First-principles data

DFT (r2SCAN) predicts that an ordered alloy with Sb substituting for 1 of 16 Si atoms in Si [Fd-3m] (F-43m Si15Sb cell, zero net charge, (111)[11-2] shear deformation with all other strains free to relax) has a min. Si-Sb distance at max. stress (neighbors defined at zero strain) of 2.57 angstrom, a max. Si-Sb interatomic distance at max. stress (zero-strain neighbor list) of 2.68 angstrom, a shortest Si–Si bond length at peak stress among bonds present in the unstrained crystal of 2.33 angstrom and a max. Si-Si interatomic distance at max. stress (zero-strain neighbor list) of 2.48 angstrom.
r2SCAN+rVV10 gives polar orthorhombic (Pca21) HfO2 with Sn on 6.25% of the cation sites (stress-free, one Hf30Sn2O64 SQS, homogeneous ferroelectric reversal along the tetragonal-mediated path) a mean anion–cation relative displacement of 0.563 angstrom and a path-averaged dynamical charge of the anion of -1.94 e.
RPBE gives Ni_3 cluster on TiN(111) with O at 100% of the next-layer N sites (most stable structure located, not reacted with the substrate) (remark: the same calculation in r2SCAN+rVV10 missed its lab check; rests on an intact structure that is metastable against reacting with the surface; an idealized termination) a detachment energy of one atom to an isolated adatom of 1.47 eV.
DFT (r2SCAN) gives an O atom (bonded to 2 In and 1 Ga; 1.81 Å from the defect) at interstitial H (charge +1; as a hydroxyl; nearest metals Ga at 2.4 Å, Ga at 2.6 Å, Zn at 2.7 Å, Zn at 2.9 Å and In at 3.2 Å) in a-InGaZnO4 (low density, 4.75 g/cc) (remark: not checked against measurements; a learned potential made the glass; without the cell's charged background, about 0.2 eV higher per unit of positive charge; with the core hole its sign may differ) an initial-state O 1s binding energy relative to the average for oxygen in the defect-free film of 0.15 eV and an initial-state contribution to the O 1s binding energy shift, referenced to the same atom with no defect present of 0.35 eV.
HSE06 on r2SCAN geometries gives an O atom (bonded to 1 In and 2 Zn; 2.60 Å from the defect) at an O vacancy (charge +2; the missing O was bonded to 2 In and 2 Zn; nearest metals Zn at 1.9 Å, In at 2.2 Å, In at 2.3 Å, Zn at 2.5 Å and In at 3.6 Å) in non-crystalline In–Ga–Zn oxide with [In]:[Ga]:[Zn] = 3:1:2 (remark: such values missed their lab check; a learned potential made the glass) a NQCC C_Q for ¹⁷O of 2.93 MHz.
optB88-vdW//rev-vdW-DF2 predicts that Al(Me-amd)(CH3)2 adsorbed on Ru(10-11) (Me-amd: N,N'-dimethylacetamidinate) (remark: the same calculation in rev-vdW-DF2 missed its lab check; some starts fell apart, so it may be short-lived) has an Ead (negative = bound) of -2.92 eV and a formation energy relative to Al(s), CH4(g), NH3(g) and H2(g) of 1.37 eV.
PBEsol ΔSCF on r2SCAN+rVV10 geometries predicts that a surface Ni atom (bonded to 6 Si, and to Zn of the adsorbate; 1.3 Å below the adsorbate-free surface's top heavy atom) beside reacted ZnMe2 (split into CH3Zn (on Ni and Si) and CH3 (on Si)) on clean NiSi(010) slab (Miller indices referred to the Pnma cell with b shortest) (surface concentration Γ = 0.89 nm⁻²) (remark: its lab check passed, but had no case like this; the thin slab distorts; the surface is metastable, as it has a lower form; other products may be lower) has a Ni 2p3/2 BE shift from the substrate signal of -0.43 eV.
a mean-field microkinetic model on rev-vdW-DF2 (worse than guessing on published processes) predicts that thermal ALD of Mo on Mo(110) from Mo(C6H6)2, then H2O2 (doses: 10 Pa for 2 s then 100 Pa for 10 s, with 5 s purges) (remark: this model missed its lab check; the model has no sink for the precursor's carbon, so any that stays limits growth; saturation is unsure, as dense layers rebuild the surface; unlimited, CVD-like growth from an endless supply of gas, with solid C favoured; the precursor alone deposits more if its residues can form a compound) has a net Mo GPC at 400 °C of 45 atoms/nm².
r2SCAN + transition-state theory with r2SCAN vibrations gives the Cu adatom on fcc Cu(110) (ideal cut) (remark: this method missed its lab check) a log10 of the single-defect diffusivity transverse to [-110] in cm² s⁻¹ at 300 °C of -5.0, a log10 of the surface mass-transport diffusion coefficient δD across [-110] in cm³/s at 100 °C of -19.5, a log10 of the surface mass-transport diffusion coefficient δD across [-110] in cm³/s at 300 °C of -16.0 and a log10 of the surface mass-transport diffusion coefficient δD across [-110] in cm³/s at 400 °C of -15.0.
r2SCAN+rVV10//rev-vdW-DF2 predicts that adsorbed AlF on Al/Ni-terminated NiAl(110) (remark: the same calculation in rev-vdW-DF2 missed its lab check on binding energies) has a harmonic Gibbs free energy of adsorption at 10 Pa and 200 °C of -1.55 eV, a harmonic Gibbs free energy of adsorption at 10 Pa and 300 °C of -1.32 eV and a harmonic Gibbs free energy of adsorption at 10 Pa and 400 °C of -1.09 eV.
r2SCAN+rVV10 predicts that Co(CO)3(NO) on F-terminated monoclinic HfO2(-111), 18.3 F per nm² (molecular adsorption, coverage 0.76 nm⁻²) (remark: the surface is metastable, as it has a lower form) has a surface preparation energy (distortion to the adsorption geometry) of 0.01 eV, an adsorbate deformation energy of 0.00 eV, an adsorbate-surface interaction energy relative to the deformed fragments of -0.60 eV and a non-local dispersion part of the adsorption energy of -0.38 eV.
HSE06 on r2SCAN geometries predicts that an O atom (bonded to 2 In, 1 Ga and 1 Zn at 1.89 to 2.32 Å) in non-crystalline In–Ga–Zn oxide with [In]:[Ga]:[Zn] = 4:2:3 (defect-free, melt-quenched sample 3) (remark: such values missed their lab check; a learned potential made the glass; the sign means little, as η is near 1) has a NQCC C_Q for ¹⁷O of -2.32 MHz.